Computed values

| Formula | Symmetry | Case | Method | Remark | Result |
|---|---|---|---|---|---|
| tetragonal Ba2CdTe2F2 | P-4m2, tetragonal | - | hybrid DFT (HSE06) | - | frequency of the lowest Γ-point optical mode (negative values denote imaginary frequencies) 50.34 cm^-1 |
| tetragonal Sc3Pd2Ni intermetallic | P4/mmm, tetragonal | - | DFT (r2SCAN) | - | DOS near E_F (about ±0.2 eV) 0.588 states/eV per atom; ħω_p (directional average) 6.202 eV; ab-plane unscreened plasma frequency 6.223 eV; ω_p ∥ c 6.160 eV; direction-averaged ρλ 8.515 10⁻¹⁶ Ω m²; in-plane ρλ product 8.291 10⁻¹⁶ Ω m² |
| tetragonal VOsPt2 intermetallic | P4/mmm, tetragonal | - | DFT-PBEsol | - | second-order elastic constant C12 245.2 GPa; second-order elastic constant C13 217.2 GPa; second-order elastic constant C33 505.4 GPa; second-order elastic constant C44 221.7 GPa; largest local spin magnetic moment μ_spin 0.422 Bohr magnetons; Poisson's ratio ν_H in the Hill approximation 0.261 |
| cubic ScRhNiHg intermetallic | F-43m, cubic | - | vdW-DF-cx | - | formation energy from the elements -0.42 eV atom⁻¹ |
| Zr2N2Se | P63/mmc | - | DFT (LDA) | - | calculated direct band gap 1.439 eV |
| NiAl3 | C2/m | - | PET-OMAD-S (machine-learned potential) | without LO-TO splitting | highest-frequency Γ mode without LO–TO splitting 392 cm^-1 |
| orthorhombic Cd4SeTe3 | Cmmm, orthorhombic | - | DFT (LDA) | - | DOS near E_F (about ±0.2 eV) 0.458 states/eV per atom |
| rhombohedral sodium copper fluoride NaCuF2 | R-3m, rhombohedral | - | GW (G0W0@HSE06) | - | calculated direct band gap 5.987 eV |
| orthorhombic LiSi2Sb3 | Imm2, orthorhombic | - | SevenNet-l3i5 (machine-learned potential) | - | formation energy from the elements 0.01 eV atom⁻¹ |
| orthorhombic Mo2PtPd3 intermetallic | Pmm2, orthorhombic | - | DFT-PBEsol | - | DOS near E_F (about ±0.2 eV) 0.661 states/eV per atom; ħω_p (directional average) 5.522 eV; direction-averaged ρλ 8.498 10⁻¹⁶ Ω m² |
| hexagonal HfNbCN | P-6m2, hexagonal | - | DFT-PBEsol | - | formation energy from the elements -1.15 eV atom⁻¹ |
| orthorhombic Sr2Zn2Al intermetallic | Immm, orthorhombic | - | PET-MAD-S 1.6 (machine-learned potential) | - | formation energy from the elements -0.27 eV atom⁻¹ |
| tetragonal Fe2Co intermetallic | I4/mmm, tetragonal | at 8 GPa | DFT (LDA) | - | net magnetic moment μ 2.27 μB/atom |
| SeO2 | C2/c | - | HSE06+D3(BJ) | doubtful: it relaxed to a cell whose proportions differ from the given one's by over 8% | calculated VBM–CBM gap 4.14 eV |
| tetragonal BeAg2GeS4 | I-4, tetragonal | +3.38% shear, axes [110] and [001] | r2SCAN+D3(BJ)-ATM | - | average high-frequency dielectric constant 6.461; static refractive index n(0) averaged over directions 2.542 |
| cubic Ba2InAsO6 | Fm-3m, cubic | - | SevenNet-0 (machine-learned potential) | - | average volume per atom 13.8 Å^3/atom |